First-principles data

We ran r²SCAN with spin-orbit coupling on trigonal La2Mg3Sb4 in P-3m1 and found that its valence-band-edge valley splitting calculated with r²SCAN is 0.000 meV.

When tetragonal Ta2RhIrSn2 in I-42d is calculated with r²SCAN with spin-orbit coupling, the valence-band-edge valley splitting calculated with r²SCAN is 0.000 meV.

When rhombohedral YSiTe3 in R-3 is calculated with r²SCAN with spin-orbit coupling, the valence-band-edge valley splitting calculated with r²SCAN is 0.000 meV.

When tetragonal Ta4Co5As5 in I-4 is calculated with r²SCAN with spin-orbit coupling, the valence-band-edge valley splitting calculated with r²SCAN is 1 meV.